Simulation summary

Y₃Ca (space group P-6m2); r2SCAN+rVV10 (remark: the magnetic order is undecided); net spin moment: 0.06 μB per atom
Ga₂CaAs₂O₇ (space group R32); r2SCAN+rVV10; net spin moment: 0.00 μB per atom
ε-FeSi; r2SCAN (remark: the magnetic order is undecided); net spin moment: 0.00 μB per atom [observed: FeSi (phase not stated): saturation moment per atom 0.1 μB (5 K, disordered alloy, per Fe atom, magnetisation measurements)]
AlSi₂₈C₃ (space group I-43m); B3LYP; net spin moment: 0.00 μB per atom